First-principles data

Compound & Case & Method & ZPE(adsorbed reactant state) − ZPE(separated reactants) [eV] \\
\hline
hydroxylated (101) face of α-cristobalite (SiO$_{2}$) bearing 4.9 Q³ silanols per nm² & etch step (*O)3Si(SH) + HCl(g) → (*O)3SiCl + H2S(g) (HCl replacing SH), 1.63 nm² cell & r²SCAN+rVV10 & 0.06 \\